DFT results

r2SCAN+rVV10 predicts that the reaction N-H* + Ru(EtCp)2 → N-Ru(EtCp)* + EtCpH (Ru(EtCp)2 = bis(ethylcyclopentadienyl)ruthenium) on amine-functionalized monoclinic HfO2(001) bearing 3.8 bridging NH2 and 3.8 bridging OH groups per square nanometer (A = 1.06 nm² per cell) (remark: the slab has a lower form) has a newly formed Ru-N bond length in the product of 2.02 Å.
r2SCAN+rVV10 gives the reaction RuCp2 → Ru(C5H5)* + C5H5* (opening one of the surface's Si-N bonds; RuCp2 = bis(cyclopentadienyl)ruthenium) on Si3N4 (amorphous, 4.3 F and 4.3 NH per nm² of surface) (A = 1.16 nm² per cell) (remark: its edge-sharing tetrahedra may be unusually reactive; one patch of a glass that a learned potential made; the slab has a lower form) a newly formed Ru-N bond length in the product of 1.95 Å and a newly formed C-Si bond length in the product of 1.90 Å.